Computed values

- alpha-AlF3 (space group R-3c), C on F's site: HSE06 shortest C–F separation, defect charge +3 1.24 Å, C displacement from the ideal lattice site, charge state +3 1.77 Å, shortest C–F separation, defect charge +2 1.39 Å, C displacement from the ideal lattice site, charge state +2 1.58 Å, shortest C–F separation, defect charge +1 1.34 Å, C displacement from the ideal lattice site, charge state +1 0.57 Å